Compound, Symmetry, Case, Method, Remark, Result
orthorhombic InRh2P, "Pmmn, no. 59", "(100) slab, 7.1 Å slab", HISS, -, computed VBM–CBM gap 0.00 eV
orthorhombic MoAgCuTe4, "P222, no. 16", -, rev-vdW-DF2, -, cell volume per atom 29.9 Å^3/atom
trigonal NbTa4VC6, "P3m1, no. 156", "neutral niobium monovacancy (v_Nb), 48-site supercell, all Δμ = 0 relative to the elemental phases", r²SCAN, -, defect formation energy 4.12 eV
monoclinic RuBaO4, "P2_1/c, no. 14", "sulfur substitutional on oxygen (S_O) (site 4 of 4), substituted fraction x = 1/16", r²SCAN, -, substitution energy E_sub 1.72 eV
rhombohedral Zn3MgSe3Te, "R3m, no. 160", "(11-20) slab, 4.1 Å slab", r²SCAN, -, surface energy σ 0.32 J m-2
trigonal SnSi3C2Ge2, "P3m1, no. 156", "neutral germanium monovacancy (V_Ge) (site 2 of 2), supercell of 32 atoms", WC, -, density of electronic states g(E) within roughly 0.4 eV on either side of the Fermi level 0.169 states/eV per atom
triclinic Bi3Zn2Ca2, "P-1, no. 2", "neutral bismuth monovacancy (V_Bi) (next to 3 Ca and 4 Zn), 28-site supercell, all Δμ = 0 relative to the elemental phases", HSE, doubtful: it includes the strain energy of another functional's geometry, defect formation energy 2.07 eV
ZrPt2S2Se4, P3m1, -, r2SCAN+D3(BJ), -, density of electronic states g(E) within roughly 0.4 eV on either side of the Fermi level 0.129 states/eV per atom
hexagonal CoFe3Ta2, "P6_3/mmc, no. 194", -, HSE03, -, computed VBM–CBM gap 0.00 eV
orthorhombic Al10Cu2Mo3W, "Cmmm, no. 65", "neutral aluminum monovacancy (V_Al) (next to 6 Al, 2 Cu, 3 Mo and 1 W), 32-site supercell, all Δμ = 0 relative to the elemental phases", MACE-MPA-0 (machine-learned potential), -, defect formation energy 2.14 eV
monoclinic Nb2PtSe6, "C2/m, no. 12", "neutral selenium monovacancy (V_Se) (site 1 of 3), 27-site supercell, all Δμ = 0 relative to the elemental phases", rVV10, -, defect formation energy 2.49 eV
3R-Lu2CCl2, -, -, TM, -, hole effective mass (harmonic mean over directions) 0.960 mₑ
tetragonal RuW2B2, "P4/mbm, no. 127", "neutral boron monovacancy (V_B), 30-site supercell, all Δμ = 0 relative to the elemental phases", r²SCAN, -, defect formation energy 2.26 eV
trigonal CaSrGe, "P31m, no. 157", "tantalum substitutional on strontium (Ta_Sr), substituted fraction x = 1/9", WC, -, net spin magnetisation per cell 0.923 Bohr magnetons; maximum spin magnetic moment on a single atom 0.122 Bohr magnetons
hexagonal Zn6Pt3Ba2, "P-62m, no. 189", "(10-10) slab, 6.8 Å slab", GGA-PBEsol, -, surface energy σ 0.76 J m-2
Fe2Co5Ni, I4/mmm, "neutral Ni-on-Co antisite (next to 8 Co and 4 Fe), 32-atom cell", GGA-PBEsol, doubtful: two programs disagree under PBEsol, density of electronic states g(E) within roughly 0.4 eV on either side of the Fermi level 1.101 states/eV per atom; spin polarization P close to the Fermi level -38.35 %